Calculated properties

Crystal	Symmetry	Case	Functional	Remark	E$_{form}$ [eV]
Pb3SnSe4	Pmn21	neutral Sn-on-Se antisite (site 2 of 3), 32-atom cell, from the pure elements	r2SCAN	doubtful	2.36
C3 N3 Ti4 V2	P4mm	neutral vanadium-site vacancy (next to 5 C and 1 N), 48-atom cell, μ$_i$ = μ$_i$(pure element)	r2SCAN	-	4.91
ordered In$_{0.5}$Ga$_{0.5}$Se$_{0.75}$Te$_{0.25}$	P3m1	neutral Te-site vacancy (site 1 of 2), 48-atom cell, μ$_i$ = μ$_i$(pure element)	SevenNet-l3i5+D3(BJ) (machine-learned potential)	-	1.86
F6 Li1 V1	C2/m	neutral F-site vacancy (site 1 of 2), 32-atom cell, μ$_i$ = μ$_i$(pure element)	HSE06	doubtful: it includes the strain energy of another functional's geometry	2.24
ScAg2Zn	P4mm	neutral Sc vacancy, 32-atom cell, from the pure elements	PBEsol	-	1.99
Pt9 Sn1 Zn2	P4/mmm	neutral C interstitial, 24-atom cell, μ$_i$ = μ$_i$(pure element)	HSE06	doubtful: it includes the strain energy of another functional's geometry	2.35
Ba1 P2 Pt2 Y1	P$\bar{3}$m1	neutral interstitial P, 24-atom cell, μ$_i$ = μ$_i$(pure element)	PBEsol	-	1.55
Sc2 Te3	P$\bar{1}$	neutral Cu interstitial, in the tellurium-rich limit, using a cell of 30 atoms	LDA	doubtful: it includes the strain energy of another functional's geometry	0.38
ordered Mg$_{0.125}$Cd$_{0.75}$Zn$_{0.125}$S	P$\bar{4}$2m	neutral Mg on the Cd site (site 1 of 3), 32-atom cell, μ$_i$ = μ$_i$(pure element)	PBEsol	-	-1.57
Cr2 N5 Nb1 Ti2	I4mm	neutral Cr-site vacancy (site 2 of 2), 50-atom cell, μ$_i$ = μ$_i$(pure element)	r2SCAN	not the ground state	0.99
Pt4S3Se5	-	neutral Se vacancy (site 3 of 5) in a sheet, 36-atom cell, from the pure elements	HSE06	-	2.15
Ag1 Au1 Pd2 Sn4	P$\bar{3}$m1	neutral Au-site vacancy, 32-atom cell, μ$_i$ = μ$_i$(pure element)	PBEsol	-	1.09
Ga2 Pd9 Ta1	P4/mmm	neutral Pd-site vacancy (site 4 of 4), 48-atom cell, μ$_i$ = μ$_i$(pure element)	rev-vdW-DF2	doubtful: it includes the strain energy of another functional's geometry	1.73
Mo6 Nb1 W1	P4/mmm	neutral Nb on the W site, 32-atom cell, μ$_i$ = μ$_i$(pure element)	HSE06	doubtful: it includes the strain energy of another functional's geometry	-0.40
ordered Cs$_{0.75}$K$_{0.25}$Cl	Cmmm	neutral Cs-site vacancy (site 2 of 2), 32-atom cell, μ$_i$ = μ$_i$(pure element)	r2SCAN	-	5.77
BaAlP2O8	P-3m1	neutral H interstitial, 36-atom cell, from the pure elements	MACE-MPA-0 (machine-learned potential)	-	-1.76
Bi3 La8 Sn1 Te4	R$\bar{3}$m	neutral La-site vacancy (next to 3 Bi and 3 Te), 32-atom cell, μ$_i$ = μ$_i$(pure element)	PBEsol	-	2.96
Mg4LaZn	Pmma	neutral Zn vacancy, 24-atom cell, from the pure elements	optB86b-vdW	doubtful: it includes the strain energy of another functional's geometry	0.84
ordered Hg$_{0.5}$Zn$_{0.5}$S$_{0.5}$Te$_{0.5}$	I2$_1$2$_1$2$_1$	neutral Hg-site vacancy, 32-atom cell, μ$_i$ = μ$_i$(pure element)	LDA	-	1.53
CaFeTeO6	P312	neutral Ca interstitial, 27-atom cell, from the pure elements	PBEsol	doubtful	-2.56
ordered Mg$_{0.25}$Cd$_{0.5}$Zn$_{0.25}$Se	P$\bar{4}$2m	neutral Mg-site vacancy, 32-atom cell, μ$_i$ = μ$_i$(pure element)	mBEEF	doubtful: it includes the strain energy of another functional's geometry	5.25
ordered Hf$_{0.5}$Zr$_{0.5}$S$_{1.5}$Te$_{0.5}$	P2/m	neutral Hf-site vacancy (12-fold site), 24-atom cell, μ$_i$ = μ$_i$(pure element)	rVV10	-	4.79
ordered Mg$_{0.75}$Zn$_{0.25}$O	P$\bar{4}$3m	neutral O-site vacancy, 32-atom cell, μ$_i$ = μ$_i$(pure element)	HSE06	doubtful: it includes the strain energy of another functional's geometry	5.67
Mg3 Ni4 Sc1	P4/mmm	neutral Mg-site vacancy (next to 5 Mg, 8 Ni and 1 Sc), 32-atom cell, μ$_i$ = μ$_i$(pure element)	SevenNet-l3i5 (machine-learned potential)	-	2.02